{"compound": "triclinic C17H14BrFO2S", "space_group": "P-1", "method": "HSE06", "calculated least direct gap [eV]": 4.31, "calculated band gap with spin-orbit coupling [eV]": 4.25}
{"compound": "YHSe", "space_group": "P-6m2", "method": "HSE06", "calculated least direct gap [eV]": 2.74, "calculated band gap with spin-orbit coupling [eV]": 2.30}
{"compound": "RuPS", "space_group": "P21", "method": "HSE06", "calculated least direct gap [eV]": 2.17, "calculated band gap with spin-orbit coupling [eV]": 1.78}
{"compound": "tetragonal CoTiTaO6", "space_group": "P42nm", "method": "HSE06", "calculated least direct gap [eV]": 2.79, "calculated band gap with spin-orbit coupling [eV]": 2.79}
{"compound": "rhombohedral ZnIrF6", "space_group": "R-3", "method": "HSE06", "calculated least direct gap [eV]": 2.11}
{"compound": "orthorhombic TiNF", "space_group": "Pmmn", "method": "r2SCAN+rVV10", "calculated least direct gap [eV]": 0.93}
{"compound": "CsTlHgCl6", "space_group": "P312", "method": "HSE06", "calculated least direct gap [eV]": 3.39, "calculated band gap with spin-orbit coupling [eV]": 3.34, "calculated least direct gap with spin-orbit coupling [eV]": 3.37}
{"compound": "monoclinic Cs3LiFeO4", "space_group": "Cc", "method": "r2SCAN+U", "calculated least direct gap [eV]": 1.46}